Calculated properties

compound, symmetry, case, functional, remark, result
ordered Rb₀.₅Na₀.₅PbF₃, "P4/mmm, no. 123", -, SevenNet-l3i5 (machine-learned potential), doubtful: it relaxed to a cell whose proportions differ from the given one's by over 8%, volume 22.3 Å³ per atom
vacancy-ordered double perovskite cesium hexachloromolybdate(IV), -, -, DFT-PBE, -, density of states within about 0.2 eV of the Fermi level 0.764 states/eV per atom; spin polarisation near the Fermi level 100 %; shear modulus (Hill average) 3.64 GPa; Young's modulus (Hill average) 9.60 GPa; elastic constant C11 11.85 GPa; elastic constant C12 7.37 GPa
4H-silver, "P6₃/mmc, no. 194", +2.25% shear strain between [1-100] and [0001], DFT-PBE, -, density of states within about 0.2 eV of the Fermi level 0.277 states/eV per atom; mean Fermi velocity 13.38 10⁵ m/s; shear stress 0.522 GPa
Ca₂TiNbO₆, "P4/mmm, no. 123", on the lattice of Sr2TiNbO6, DFT-PBE, -, mean distance to the nearest neighbour 2.135 Å; mean distance from the Ca site to its 12 nearest neighbours 2.835 Å
TaW3S8, Pmm2, -, rev-vdW-DF2, -, density of states within about 0.4 eV of the Fermi level 0.262 states/eV per atom
Fe₂Pt₃Ni₃, "Pmm2, no. 25", +1.6% biaxial strain in the (001) plane, SCAN, -, net moment 1.29 μB per atom
Al6AsSb5, Cm, -, DFT-PBEsol, -, energy of formation -0.15 eV per atom
InB₃N₄, "P-43m, no. 215", -, rSCAN, doubtful, hole mass (harmonic mean over directions) 0.916 m_e
3R-lithium titanium disulfide, -, -, optB88-vdW, doubtful, net moment 0.08 μB per atom
rutile tin dioxide, -, +2% biaxial strain in the (001) plane, rigid-ion Morse (force field), -, "energy relative to the unstrained cell 11.71 meV/atom; mean in-plane stress, positive in tension 7.599 GPa"
VTiGe₂Si₂, "F222, no. 22", -, DFT (LDA), -, density of states within about 0.2 eV of the Fermi level 0.353 states/eV per atom
Cd₃SeTe₂, "P3m1, no. 156", -, Stillinger-Weber (force field), -, volume 31.8 Å³ per atom
MnNiCo₂, "P4mm, no. 99", -, MEAM (force field), without LO-TO splitting, top optical phonon 294 cm⁻¹
ordered Ba₀.₅Sr₀.₅O, "R-3m, no. 166", -3% biaxial strain in the (0001) plane, PBEsol+D3(BJ), without LO-TO splitting, top optical phonon 444 cm⁻¹
Ca2HfZrO6, P4/mmm, -, DFT-PBEsol, without LO-TO splitting, top optical phonon 832 cm⁻¹
SrFe₂P₄O₁₄, "P-1, no. 2", -, rSCAN, not the ground state, largest spin moment on one atom 4.215 μB